Computed values

Cr2FeIr9 (P4/mmm)
functional: r2SCAN
Fermi-level density of states: 0.74 per eV per atom

Ni3IrTe8 (C2/m)
functional: r2SCAN+rVV10
Fermi-level density of states: 0.41 per eV per atom

La3N2Br (P6_3/mmc)
functional: r2SCAN
Fermi-level density of states: 0.41 per eV per atom

Sc6SbSe3 (P2_1/m)
functional: r2SCAN
Fermi-level density of states: 0.61 per eV per atom

Mn3RuRh12 (P4/mmm)
functional: r2SCAN
Fermi-level density of states: 1.00 per eV per atom

MgRuPtGa (F-43m)
functional: r2SCAN
Fermi-level density of states: 0.30 per eV per atom

Ru3IrO8 (Immm)
functional: r2SCAN
Fermi-level density of states: 0.39 per eV per atom

CaMg2AgAu4 (R-3m)
functional: r2SCAN
Fermi-level density of states: 0.31 per eV per atom

YCu2Sn2 (P2_1/m)
functional: r2SCAN
Fermi-level density of states: 0.29 per eV per atom

Sr3RhZn2 (Pnma)
functional: r2SCAN
Fermi-level density of states: 0.57 per eV per atom

ScTiNi2H6 (Amm2)
functional: r2SCAN
Fermi-level density of states: 0.31 per eV per atom

Ba2Zn3Bi4 (Cmce)
functional: r2SCAN+rVV10
Fermi-level density of states: 0.30 per eV per atom

SrLa2Rh (P6_3/mmc)
functional: r2SCAN
Fermi-level density of states: 0.76 per eV per atom

Zr2IrSi (P2_1/m)
functional: r2SCAN
Fermi-level density of states: 0.85 per eV per atom

Fe6AlGe (P4/mmm)
functional: r2SCAN
Fermi-level density of states: 0.55 per eV per atom

Co4Pt5 (I4/mmm)
functional: r2SCAN
Fermi-level density of states: 0.73 per eV per atom

MgTi6Pd12 (R-3)
functional: r2SCAN
Fermi-level density of states: 0.71 per eV per atom

ordered Zr0.2Ti0.8Ir (P4/mmm)
functional: r2SCAN
Fermi-level density of states: 0.72 per eV per atom

ScIrH3 (Cmcm)
functional: r2SCAN
Fermi-level density of states: 0.10 per eV per atom

Ba2In3Bi2 (C2/m)
functional: r2SCAN+rVV10
Fermi-level density of states: 0.36 per eV per atom

PrMnSi (P4/nmm)
functional: r2SCAN
Fermi-level density of states: 0.54 per eV per atom

Cm2Tl3Pb3 (Pmmm)
functional: r2SCAN
Fermi-level density of states: 0.52 per eV per atom

YCoZn2 (Cmcm)
functional: r2SCAN
Fermi-level density of states: 0.46 per eV per atom

Fe2B (Fddd)
functional: r2SCAN
Fermi-level density of states: 0.53 per eV per atom